DFT results

Calculations on a Zn-for-Ga substitution (4-fold site) in AlGa4N3P2 (C2) (1 of 12 replaced) with r²SCAN+D3(BJ) yield a calculated largest eigenvalue gap in the neighborhood of the Fermi level of 1.518 eV and a calculated E_LUMO − E_HOMO of 0.044 eV.